First-principles data

GGA-PBEsol run on Mg4SnSi3N8 (space group P3m1) finished: Debye temperature from elastic wave velocities = 651.8 K